PBE0-D3(BJ) predicts that the gas-phase reaction ZnPh2 → ZnPh + Ph has a Zn-C distance to the leaving ligand in the reactant of 1.916 Å, a total Wiberg-Mayer bond order to the leaving ligand of 0.52, a relaxed force constant of the bond that breaks of 244 N/m, a Bader charge on the leaving ligand in the reactant of -0.43 e and an electronic dissociation energy to unrelaxed fragments of 362 kJ/mol. PBE0-D3(BJ) gives the gas-phase reaction ZnEt2(CO) → ZnEt2 + CO (remark: a ligand is only loosely held) a Zn-C distance to the leaving ligand in the reactant of 3.067 Å, a total Wiberg-Mayer bond order to the leaving ligand of 0.00, a Bader charge on the leaving ligand in the reactant of 0.01 e and an electronic dissociation energy to unrelaxed fragments of 11 kJ/mol.